Simulation summary

We ran GGA-PBEsol on the band of the antisymmetric C-H stretch of CH2 bonded to C and O (the lower in wavenumber of 2 such; one mode per cell) at the reacting site after the step O-HfCl3* + glycol → O-HfCl2(OCH2CH2OH)* + HCl (earlier: HfCl4 binds at O-H and loses Cl as HCl) on hydroxylated (101) face of α-cristobalite SiO2 with 4.9 OH nm⁻² present as single silanols (1.6 nm² per periodic cell) (remark: such values missed their lab check in r2SCAN+rVV10; another conformer than in r2SCAN+rVV10; the product may have lower forms) and found that its harmonic vibrational frequency is 2991 cm^-1.